First-principles data

trigonal Ta<sub>2</sub>Fe<sub>4</sub>O<sub>9</sub> (P-3c1), (0001) biaxial strain, ε = -0.75% by MACE-MPA-0 (machine-learned potential) -> energy relative to the unstrained cell 0.966 meV/atom, mean in-plane stress, positive in tension -1.756 GPa
rhombohedral ordered Ge<sub>0.25</sub>Si<sub>0.75</sub> (R3m), (0001) plane strained biaxially by +4.5%, remaining dimensions unchanged by GFN1-xTB (tight binding) -> energy relative to the unstrained cell 45.86 meV/atom, mean in-plane stress, positive in tension 6.087 GPa
tetragonal ordered Ba<sub>0.5</sub>Sr<sub>0.5</sub>TiO<sub>3</sub> (I4mm), (001) biaxial strain, ε = +2.4% by rigid-ion Morse (force field) (remark: doubtful) -> energy relative to the unstrained cell 9.592 meV/atom, mean in-plane stress, positive in tension 4.949 GPa
hexagonal SiO<sub>2</sub> (P6<sub>2</sub>22), (10-10) plane strained biaxially by +2%, remaining dimensions unchanged by DFT-r2SCAN (remark: doubtful) -> energy relative to the unstrained cell 10.46 meV/atom
Cu3Au-type PtNi<sub>3</sub>, (001) plane strained biaxially by +2.25%, remaining dimensions unchanged by PET-OMat-S (machine-learned potential) -> energy relative to the unstrained cell 16.85 meV/atom, mean in-plane stress, positive in tension 9.327 GPa
orthorhombic Al<sub>3</sub>Ni<sub>2</sub>Pt (Fmm2), uniaxial [100] strain of +2.4%, laterally clamped by EAM (force field) -> energy relative to the unstrained cell 3.794 meV/atom, uniaxial stress, positive in tension 3.257 GPa
PbSO3 (P21/m), -1% uniaxial strain along [001] by PET-OMat-S (machine-learned potential) -> energy relative to the unstrained cell 0.220 meV/atom, uniaxial stress, positive in tension -0.469 GPa
trigonal TeSe (P3<sub>2</sub>21), (0001) biaxial strain, ε = +0.8% by DFT (LDA) -> energy relative to the unstrained cell 0.526 meV/atom, mean in-plane stress, positive in tension 0.378 GPa
CaH<sub>4</sub>ZnO<sub>4</sub>, two-dimensional (2D) nanosheet, biaxial strain ε<sub>∥</sub> = -0.5% by PET-OMat-S+D3(BJ) (machine-learned potential) -> energy relative to the unstrained cell 0.230 meV/atom, mean in-plane stress, positive in tension -0.364 N/m
rhombohedral TiBaO<sub>3</sub>, (0001) biaxial strain, ε = +1% by MACE-MPA-0 (machine-learned potential) -> energy relative to the unstrained cell 2.325 meV/atom, mean in-plane stress, positive in tension 2.686 GPa
tetragonal Ti<sub>2</sub>ZrBa<sub>3</sub>O<sub>9</sub> (P4/mmm), (001) biaxial strain, ε = -1% by rigid-ion Morse (force field) -> energy relative to the unstrained cell 2.583 meV/atom, mean in-plane stress, positive in tension -3.114 GPa
orthorhombic Al<sub>5</sub>Ti<sub>3</sub> (Pmmm), uniaxially strained by -2% along [100] by EAM (force field) -> energy relative to the unstrained cell 2.455 meV/atom, uniaxial stress, positive in tension -2.333 GPa
α-SnO, (001) biaxial strain, ε = +1% by PBE+D3(BJ) -> energy relative to the unstrained cell 1.549 meV/atom, mean in-plane stress, positive in tension 1.594 GPa
Co2Ni2Cu (R-3m), +1.5% biaxial strain in the (0001) plane by PET-OMat-S (machine-learned potential) -> energy relative to the unstrained cell 5.972 meV/atom, mean in-plane stress, positive in tension 5.591 GPa
zinc-blende AlN, (111) biaxial strain, ε = +1% by DFT-r2SCAN -> energy relative to the unstrained cell 3.345 meV/atom, mean in-plane stress, positive in tension 5.058 GPa
ferroelectric TaLiO<sub>3</sub> (R3c), (0001) biaxial strain, ε = -1% by PET-MAD-S 1.6 (machine-learned potential) -> energy relative to the unstrained cell 1.543 meV/atom, mean in-plane stress, positive in tension -2.383 GPa
hexagonal VHf<sub>7</sub> (P-6m2), (0001) biaxial strain, ε = -2% by PET-OMAD-S (machine-learned potential) -> energy relative to the unstrained cell 8.246 meV/atom, mean in-plane stress, positive in tension -3.209 GPa
tetragonal SnHfSrBaO<sub>6</sub> (P4<sub>2</sub>/mmc), (001) biaxial strain, ε = -4.5% by DFT-PBEsol -> energy relative to the unstrained cell 77.05 meV/atom, mean in-plane stress, positive in tension -21.51 GPa
trigonal AlGa<sub>2</sub>As<sub>3</sub> (P3m1), (0001) plane strained biaxially by +3%, remaining dimensions unchanged by r2SCAN+rVV10 -> energy relative to the unstrained cell 22.16 meV/atom, mean in-plane stress, positive in tension 4.963 GPa
LaCeTe<sub>6</sub>, two-dimensional (2D) nanosheet, biaxial strain ε<sub>∥</sub> = -0.5% by PET-OMat-S (machine-learned potential) -> energy relative to the unstrained cell 0.703 meV/atom, mean in-plane stress, positive in tension -0.936 N/m
2H-GaCuO<sub>2</sub> (P6<sub>3</sub>/mmc), (0001) biaxial strain, ε = +1.5% by DFT-PBEsol -> energy relative to the unstrained cell 4.372 meV/atom, mean in-plane stress, positive in tension 4.220 GPa
rhombohedral ordered Ge<sub>1.5</sub>Si<sub>1.5</sub>N<sub>4</sub> (R3), (0001) biaxial strain, ε = +0.75% by PET-OMat-S (machine-learned potential) -> energy relative to the unstrained cell 1.789 meV/atom, mean in-plane stress, positive in tension 3.589 GPa
ZrSnS4, sheet, +2.4% uniaxial strain in its plane, at right angles to a shortest lattice vector, other dimensions held by DFT-PBEsol -> energy relative to the unstrained cell 3.435 meV/atom, uniaxial stress, positive in tension 1.334 N/m
orthorhombic ordered Hf<sub>0.5</sub>Zr<sub>0.5</sub>N (Pmma), (010) plane strained biaxially by -3.6%, remaining dimensions unchanged by PET-MAD-S 1.6 (machine-learned potential) -> energy relative to the unstrained cell 61.15 meV/atom, mean in-plane stress, positive in tension -25.44 GPa